First-principles data

- Nb on W's site beside C on S's site in free-standing monolayer 2H-WS2: DFT-HSE06 (remark: such sites, shapes and spins missed their lab check) distance from the Nb atom to its nearest neighbour, C (charge 0) 2.13 Å, Bader charge of the Nb atom (charge 0) 1.74 e, distance from the C atom to its nearest neighbour, W (charge 0) 1.98 Å, Bader charge of the C atom (charge 0) -1.03 e, net spin moment (charge -1) 0.0 μB, distance from the Nb atom to its nearest neighbour, C (charge -1) 2.05 Å